Formula; Space group; Theory; Result
MnNi₂Rh intermetallic; P4/mmm; r2SCAN; "imaginary dielectric function ε2 (interband only) at 0.5 eV 52; imaginary dielectric function ε2 (interband only) at 0.75 eV 44; imaginary dielectric function ε2 (interband only) at 1 eV 48; imaginary dielectric function ε2 (interband only) at 1.25 eV 37; imaginary dielectric function ε2 (interband only) at 1.5 eV 33; imaginary dielectric function ε2 (interband only) at 2 eV 23"
MgRhSn intermetallic; P-62m; r2SCAN; "imaginary dielectric function ε2 (interband only) at 3 eV 8.9; imaginary dielectric function ε2 (interband only) at 5 eV 7.6"
Y₂OS; P4/nmm; r2SCAN; "imaginary dielectric function ε2 (interband only) at 3 eV 3.7; imaginary dielectric function ε2 (interband only) at 5 eV 2.6"
LaNiGa₁₁ intermetallic; C2/m; r2SCAN; "imaginary dielectric function ε2 (interband only) at 0.5 eV 157; imaginary dielectric function ε2 (interband only) at 0.75 eV 114; imaginary dielectric function ε2 (interband only) at 1 eV 81; imaginary dielectric function ε2 (interband only) at 1.25 eV 70; imaginary dielectric function ε2 (interband only) at 1.5 eV 55; imaginary dielectric function ε2 (interband only) at 2 eV 33"
YbNiCu₄ intermetallic; F-43m; r2SCAN; "imaginary dielectric function ε2 (interband only) at 3 eV 9.1; imaginary dielectric function ε2 (interband only) at 5 eV 8.2"
Ti₄Co₅Ga intermetallic; P4/mmm; r2SCAN; "imaginary dielectric function ε2 (interband only) at 3 eV 26; imaginary dielectric function ε2 (interband only) at 5 eV 10"
PtSiBi; R-3m; r2SCAN+rVV10; "imaginary dielectric function ε2 (interband only) at 0.5 eV 61; imaginary dielectric function ε2 (interband only) at 0.75 eV 33; imaginary dielectric function ε2 (interband only) at 1 eV 20; imaginary dielectric function ε2 (interband only) at 1.25 eV 16; imaginary dielectric function ε2 (interband only) at 1.5 eV 23; imaginary dielectric function ε2 (interband only) at 2 eV 18"
Nb3Ge; I-4; r2SCAN; "imaginary dielectric function ε2 (interband only) at 3 eV 18; imaginary dielectric function ε2 (interband only) at 5 eV 11"
CeMo2Si2C; P4/mmm; r2SCAN; "imaginary dielectric function ε2 (interband only) at 0.5 eV 68; imaginary dielectric function ε2 (interband only) at 0.75 eV 47; imaginary dielectric function ε2 (interband only) at 1 eV 36; imaginary dielectric function ε2 (interband only) at 1.25 eV 29; imaginary dielectric function ε2 (interband only) at 1.5 eV 24; imaginary dielectric function ε2 (interband only) at 2 eV 21"
ordered ZrNi₂Ga₀.₅Al₀.₅; P-3m1; r2SCAN; "imaginary dielectric function ε2 (interband only) at 0.5 eV 23; imaginary dielectric function ε2 (interband only) at 0.75 eV 35; imaginary dielectric function ε2 (interband only) at 1 eV 22; imaginary dielectric function ε2 (interband only) at 1.25 eV 17; imaginary dielectric function ε2 (interband only) at 1.5 eV 16; imaginary dielectric function ε2 (interband only) at 2 eV 14"
Sr2Au3Ga4Ge; P-4m2; r2SCAN; "imaginary dielectric function ε2 (interband only) at 0.5 eV 76; imaginary dielectric function ε2 (interband only) at 0.75 eV 65; imaginary dielectric function ε2 (interband only) at 1 eV 38; imaginary dielectric function ε2 (interband only) at 1.25 eV 34; imaginary dielectric function ε2 (interband only) at 1.5 eV 25; imaginary dielectric function ε2 (interband only) at 2 eV 16"
zirconium osmium phosphide (ZrOsP); P-62m; r2SCAN; "imaginary dielectric function ε2 (interband only) at 0.5 eV 24; imaginary dielectric function ε2 (interband only) at 0.75 eV 37; imaginary dielectric function ε2 (interband only) at 1 eV 28; imaginary dielectric function ε2 (interband only) at 1.25 eV 27; imaginary dielectric function ε2 (interband only) at 1.5 eV 20; imaginary dielectric function ε2 (interband only) at 2 eV 20"
CaYSn₆ intermetallic; P4/mmm; r2SCAN; "imaginary dielectric function ε2 (interband only) at 0.5 eV 103; imaginary dielectric function ε2 (interband only) at 0.75 eV 87; imaginary dielectric function ε2 (interband only) at 1 eV 73; imaginary dielectric function ε2 (interband only) at 1.25 eV 53; imaginary dielectric function ε2 (interband only) at 1.5 eV 41; imaginary dielectric function ε2 (interband only) at 2 eV 22"
Zr₃NiPt₂ZnGa₂; Amm2; r2SCAN; "imaginary dielectric function ε2 (interband only) at 3 eV 16; imaginary dielectric function ε2 (interband only) at 5 eV 11"
Ca4MgZn5; P4/mmm; r2SCAN; "imaginary dielectric function ε2 (interband only) at 3 eV 5.8; imaginary dielectric function ε2 (interband only) at 5 eV 4.5"
AlTeSe₄; P2/m; r2SCAN+rVV10; "imaginary dielectric function ε2 (interband only) at 3 eV 14; imaginary dielectric function ε2 (interband only) at 5 eV 6.0"
lanthanum rhodium arsenide (LaRhAs); P6₃/mmc; r2SCAN; "imaginary dielectric function ε2 (interband only) at 3 eV 12; imaginary dielectric function ε2 (interband only) at 5 eV 7.9"
MgRh₅ intermetallic; Cmmm; r2SCAN; "imaginary dielectric function ε2 (interband only) at 0.5 eV 171; imaginary dielectric function ε2 (interband only) at 0.75 eV 122; imaginary dielectric function ε2 (interband only) at 1 eV 86; imaginary dielectric function ε2 (interband only) at 1.25 eV 66; imaginary dielectric function ε2 (interband only) at 1.5 eV 48; imaginary dielectric function ε2 (interband only) at 2 eV 31"
BaPdPtAl₅ intermetallic; Imm2; r2SCAN; "imaginary dielectric function ε2 (interband only) at 3 eV 12; imaginary dielectric function ε2 (interband only) at 5 eV 6.3"
ordered Hf₀.₇₅Ti₀.₂₅; Pmm2; r2SCAN; "imaginary dielectric function ε2 (interband only) at 3 eV 17; imaginary dielectric function ε2 (interband only) at 5 eV 7.9"
YZrPd₂ intermetallic; Amm2; r2SCAN; "imaginary dielectric function ε2 (interband only) at 0.5 eV 67; imaginary dielectric function ε2 (interband only) at 0.75 eV 50; imaginary dielectric function ε2 (interband only) at 1 eV 37; imaginary dielectric function ε2 (interband only) at 1.25 eV 23; imaginary dielectric function ε2 (interband only) at 1.5 eV 18; imaginary dielectric function ε2 (interband only) at 2 eV 18"
ScW₂Tc₃ intermetallic; P4/mmm; r2SCAN; "imaginary dielectric function ε2 (interband only) at 3 eV 29; imaginary dielectric function ε2 (interband only) at 5 eV 18"
Y₈As₃TeSe₄; R-3m; r2SCAN+rVV10; "imaginary dielectric function ε2 (interband only) at 3 eV 4.8; imaginary dielectric function ε2 (interband only) at 5 eV 8.2"
Pd5Cu2Bi; I4/mmm; r2SCAN; "imaginary dielectric function ε2 (interband only) at 0.5 eV 56; imaginary dielectric function ε2 (interband only) at 0.75 eV 49; imaginary dielectric function ε2 (interband only) at 1 eV 55; imaginary dielectric function ε2 (interband only) at 1.25 eV 41; imaginary dielectric function ε2 (interband only) at 1.5 eV 30; imaginary dielectric function ε2 (interband only) at 2 eV 24"